Calculated properties

compound, space group, system, method, remark, result
one adsorbed Ta atom on an Al(110) substrate, -, -, RPBE, "the same calculation in r2SCAN+rVV10 missed its lab check on metal adatoms; the adatom is metastable, as it's lower once it enters or rearranges the surface", adatom binding energy relative to the free atom (negative = bound) -5.688 eV
Ta dissolved interstitially in amorphous silicon nitride SiN:H with 20% H, -, mean over cells' lowest sites, PBEsol on r2SCAN geometries, not checked against measurements; the glass is a bond-switching model, (+1/0) level relative to the valence band maximum 2.01 eV
CoSi2, Fm-3m, "Ca on Si's site, rich limits set by the pure elements or spontaneous vacancies, ignoring other compounds", RPBE on r2SCAN geometries, not checked against measurements, "solution energy of Ca under Co-rich conditions, relative to bulk Ca 2.22 eV; solution energy of Ca under Si-rich conditions, relative to bulk Ca 2.84 eV"
fluorinated (111) surface of bixbyite In2O3 bearing 3.4 bridging fluorine atoms per square nanometer, -, "etch step *InF2 + *O + HF(g) + H2O(g) → *InF2-F + *O-H + H2O(g) (HF splitting its H-F bond over InF2 and O, with H2O as the proton's relay), 1.78 nm² cell", rev-vdW-DF2//r2SCAN+rVV10, not checked against measurements; no saddle was found; the barrier from the intact adsorbed state is unknown, "overall reaction barrier, taken as the greatest climb from any state to a later one on the energy profile including desorption 0.58 eV"
reaction Sc(Me-amd)Cp2* → Sc(cyclo[CCHCHCHCH])(Me-amd)(Cp)* + H* on Al/Sc-terminated Al3Sc(111) precovered with 6.9 H per nm², -, "2.03 nm² cell, Me-amd: N,N'-dimethylacetamidinate", harmonic transition-state theory on r2SCAN+rVV10//rev-vdW-DF2, "the same calculation in rev-vdW-DF2 missed its lab check on clean surfaces' barriers; the surface itself rearranges; the search may have missed a lower arrangement of the layer; may be too fast, as any rise to the separated fragments isn't counted", "log10 kf(200 °C) in s⁻¹ -0.6; log10 kf(300 °C) in s⁻¹ 1.7; log10 kf(400 °C) in s⁻¹ 3.3; log10 γ (reaction probability per gas-phase collision with the surface, no blocking by the layer, 300 °C) -9.3"
breaking of the Si-N bond by HF2⁻(aq) in SiN_x modeled as the cluster Si(NH2)3-NH2, -, "1 further explicit water, etchant at 1 mol/L, associative path", ωB97M-V/C-PCM//B3LYP-D4, this method missed its lab check; the change with temperature is unreliable; with so few waters the barrier may be far off; ωB97M-V's Si-N barriers are far below those from measured etch rates, decadic logarithm of the Eyring–Polanyi rate per bond in s⁻¹ at 80 °C with etchant at 1 mol dm⁻³ 1.6
InAs(110) surface without adsorbates, -, "neutral Al atom on In's site, 1.57 nm² cell", r2SCAN+rVV10, -, avg. Al-host bond length (top atomic layer) 2.44 Å; average bond length between Al in the second atomic layer and its host neighbors 2.49 Å; average bond distance ⟨r⟩ to the surrounding host atoms for Al in the third atomic plane 2.48 Å; mean length of the Al atom's bonds to the host in the fourth atomic layer 2.49 Å; average bond length between an Al atom in the sixth atomic layer and its host neighbors 2.49 Å
wurtzite GaN, P63mc, "Li on Ga's site next to Mg on Ga's site, net spin 1 μB at charge 0 and 2 μB at charge -1, in a metastable form at charge 0", DD-r2SCAN, may be a broken-symmetry spin state, generalised configuration coordinate offset ΔQ between the 0 and -1 charge states 1.85 amu^½ Å; largest atomic displacement between the 0 and -1 charge states 0.19 Å
bilayer of GaSe-type Ga2SSe (S-Ga-Ga-Se from the bottom) on H-MoTe2 in AbA AccA stacking, -, "sites lettered from the bottom, anions in capitals, strained to a common lattice", rev-vdW-DF2, not checked against measurements; sensitive to the choice of valence shells, energy relative to AbA BaaB stacking 72.10 meV per unit cell; interlayer distance between facing atomic planes 3.932 Å
cleavage of the Si–Ge bond by aqueous HF2⁻ in the SiH2(OH)-Ge(SiH3)3 cluster model of SiGe, -, "3 further explicit waters, etchant at 1 mol/L, associative path", r2SCAN-D4/SMD//B3LYP-D4, "this method missed its lab check; the change with temperature is unreliable; rough, as its top isn't a saddle; ωB97M-V's barriers for Ge and SiGe are far above those from measured etch rates", decadic logarithm of the Eyring–Polanyi rate per bond in s⁻¹ at 80 °C with etchant at 1 mol dm⁻³ 5.3
surface reaction Si2H6* + F* ⟶ SiH3SiH2* + HF* over Si-terminated Mo3Si(110) with 14.8 nm⁻² of preadsorbed F, -, 1.35 nm² cell, optB88-vdW//rev-vdW-DF2, "the same calculation in rev-vdW-DF2 missed its lab check on clean surfaces' barriers; the layer has a lower arrangement that the search missed; the barrier may be too high, as the path starts above the reactants' lowest state; the surface itself rearranges; the layer rearranges into a higher form than its reference, and a lower one may exist; may include a further rebuilding of the surface; the clean surface was searched harder than the layer; it binds differently on the clean surface", "transition-state destabilisation relative to the clean surface, both energies referenced to the gas (positive = less stable) 2.44 eV"
"hydroxylated α-cristobalite SiO2(101) (single silanols, 4.9 OH/nm²)", -, "reaction Zn-O-H* + ZnEt2 → Zn-O-ZnEt* + C2H6 (next cycle's ligand exchange; following O-H* + ZnMe2 → O-ZnMe* + CH4 and then O-ZnMe* + H2O → O-Zn(OH)* + CH4; the grafted Zn is bonded to one O and one OH of the surface), 1.63 nm² cell", r2SCAN+rVV10, the reference surface relaxed to a lower form, "highest occupied level of the slab relative to the vacuum level after the reaction and removal of any gaseous product -6.71 eV; vacuum-referenced LUMO level of the slab after the step and desorption of any gaseous product -1.78 eV; Δμz per cell (z outward, surface after the step minus surface before, any gaseous product removed) -0.15 e Å"
aluminum nitride AlN, -, "B_Al-Hf_Al, charge 0, spin 1/2, about C1 symmetry, nucleus: Al with 4 N at 1.88 to 1.95 Å, 2.87 Å from the atom with the most spin", HSE06, "the sign means little, as η is near 1", ²⁷Al CQ 3.84 MHz; EFG asymmetry parameter η 0.99
"Ge(110), with one F on each top Ge atom", -, "etch step (*Ge)(*GeF)2GeF + NH3(g) → (*Ge)(*GeF)2Ge(NH2) + HF(g) (NH3 replacing F), 1.36 nm² cell", RPBE//r2SCAN+rVV10, not checked against measurements, "ΔE_ads before reaction (negative if bound) -0.47 eV; reaction energy at infinite separation of both reactants and products 0.34 eV; lowest reaction energy found among the sites, separated reactants to separated products 0.21 eV; ΔE_rxn (separated reactants → adsorbed products, before desorption) 0.29 eV; desorption energy of the gaseous reaction product 0.05 eV"
pre-reactive complex for the protonolysis reaction W(OH)2Br3 + H2O → W(OH)3Br2 + HBr in the gas phase, -, doublet, PBE0-D3(BJ)//ωB97X-D3(BJ), not checked against measurements; strong spin-orbit coupling is left out, "H_rel (298 K, separated reactants as zero) -67.3 kJ mol⁻¹"
hafnon (HfO4Si), -, "Mn_Hf, net spin 5 μB at charge +2 and 4 μB at charge +1", r2SCAN, the spin is unsure; one charge would lose its carrier to a band; such values missed their lab check, "Franck–Condon energy EFC in final charge state +1, from the ground-state geometry of initial charge state +2 1.20 eV"
Si vacancy near the interface of SiO2 on Si(001) under 1.5% biaxial tension, -, "2.1 Å into the Si from interface 1, at a site bonded to 4 Si", r2SCAN, one site in one model; the defect moves or rebonds away from this site; includes a wider rearrangement of the stack; its rebonding leaves an atom further out short of a bond; the same calculation in HSE06 missed its lab check, thermodynamic transition level ε(0/-1) relative to the Si valence band maximum 0.34 eV
"Si(100)-(2×1), with one H on each dimer atom", -, "band of the C-C stretch of CH3 bonded to C (mixed with the C-C stretch of CH bonded to two C; the higher in wavenumber of 2 such; 2 modes per cell) at the reacting site after the step Si-H* + Ir(acac)3 → Si-Ir(acac)2* + Hacac, 1.2 nm² cell", r2SCAN+rVV10, not checked against measurements; the product may have lower forms, "infrared intensity I⊥ (per cell, field perpendicular to the surface plane) 4.2 km/mol"
amorphous phase of In-Ga-Zn-O with 2:1:3 cation stoichiometry, -, "In atom (bonded to 6 O at 2.10 to 2.30 Å), defect-free, quenched sample 6", r2SCAN with semicore states, "such values missed their lab check, which had only other elements; a learned potential made the glass", ¹¹⁵In quadrupolar coupling constant C_Q -110 MHz
α-Al2O3, -, "F_O-Hf_Al, charge -1, spin 1/2, about C1 symmetry, nucleus: Al with 5 O at 1.81 to 2.05 Å, 2.68 Å from the atom with the most spin", HSE06, the isotropic part lacks core polarization, ²⁷Al Fermi contact coupling A_iso 225 MHz; axial part b of the aluminum-27 hyperfine interaction (A∥ = A_iso + 2b) 14.2 MHz
wurtzite-type ZnO containing Ge at 2.08% of cation sites and charge-balancing cation vacancies at 2.08% of cation sites, -, "stress-free, one quasi-random Zn46GeO48 cell", r2SCAN, not checked against measurements, "static dielectric constant perpendicular to c at fixed strain 9.01; c-axis static dielectric constant, strain-clamped 10.04"
Nb, No. 229, "substitutional Ga (Nb site) at the mixed-character 1/2⟨111⟩ dislocation with 71° between line and Burgers vector, Burgers vector 1/2⟨111⟩, line along ⟨111⟩, glide plane (110), one defect per 8.5 Å of line", r2SCAN on PBEsol geometries, this method missed its lab check in other metals, "defect–dislocation binding energy, positive for attraction 0.44 eV"
Ga dangling bond (backed by three As) with Ge in place of the Ga near the interface of Al2O3 on In0.5Ga0.5As(110), -, "0.8 Å into the In0.5Ga0.5As from interface 2, the lower (110) face of In0.5Ga0.5As against Al2O3", TASK, one site in one model; shallow levels aren't counted, "equilibrium trap charge state with the Fermi level at Ev of In0.5Ga0.5As 1 e; favored charge state under n-type-limit conditions, EF = EC of In0.5Ga0.5As 0.00 e"
titanium boride TiB2, No. 191, "vacancy-assisted Cd migration, on Ti's site, paired with a vacancy of Ti", PBEsol on r2SCAN geometries, not checked against measurements; may not be converged with the cell's size, solute–vacancy binding energy (positive = attractive) 0.10 eV
a-InZnO (In:Zn = 2:1), -, "O atom (bonded to 4 In at 2.16 to 2.43 Å), defect-free, quenched sample 3", r2SCAN with semicore states, such values missed their lab check; a learned potential made the glass, nuclear quadrupole coupling constant C_Q of ¹⁷O 1.84 MHz
intermetallic RhAl, No. 221, "vacancy-assisted Pt migration, on Rh's site, paired with a vacancy of Rh", r2SCAN, not checked against measurements; an upper bound; activation energies built on it missed their lab check, "activation energy for migration in three dimensions 3.71 eV; highest transition-state energy among the impurity hops, referenced to the ground-state impurity–vacancy complex 3.59 eV"
amorphous In-Ga-Zn oxide (In:Ga:Zn = 1:3:2), -, "O atom (bonded to 2 Ga and 1 Zn at 1.84 to 1.99 Å), defect-free, quenched sample 8", LAK on r2SCAN geometries, such values missed their lab check; a learned potential made the glass, nuclear quadrupole coupling constant C_Q of ¹⁷O 3.79 MHz
one platinum atom adsorbed on a 1T-phase PtS2 monolayer, -, -, transition-state theory on PBEsol with r2SCAN+rVV10's prefactor, "the same calculation in r2SCAN+rVV10 missed its lab check on barriers; only a scale, as the barrier is under 3 kT", "rate constant k_hop(250 °C) per path, easiest direction 2.3e+11 s⁻¹; rate constant k_hop(400 °C) per path, easiest direction 3.8e+11 s⁻¹"
a-GaZnO (Ga:Zn = 2:1), -, "Ga atom (bonded to 4 O at 1.83 to 1.87 Å) (the 2nd highest in coupling of 3 such), defect-free, quenched sample 4", r2SCAN with semicore states, such values missed their lab check; a learned potential made the glass, C_Q (e²qQ/h) of ⁷¹Ga 12.4 MHz
tungsten carbide W2C, No. 162, "F bound to the C vacancy, the lowest of the inequivalent C sites, F next to 6 W and 1 C, including the vacancy's formation, F taken from F2 gas, removed C referred to the pure element", PBEsol on rescaled r2SCAN geometries, not checked against measurements, solution energy E_sol excluding zero-point energy 0.61 eV; solution energy including r2SCAN zero-point energy 0.63 eV
near-interface V_O–F complex for SiO2 on strain-relaxed Si0.5Ge0.5(001), -, 0.0 Å into the amorphous SiO2 from interface 1, HISS, one site in one model; its depth differs with its charge; the same calculation in HSE06 missed its lab check, +1/-1 trap level above the Si0.5Ge0.5 valence band edge 0.74 eV
ordered Ga0.25Al0.75P, No. 215, "Au_Al, an ordered alloy", r2SCAN, this charge state isn't settled, "closest gold–phosphorus distance, charge state 0 2.41 Å; displacement of Au from the lattice site in charge state 0 0.11 Å"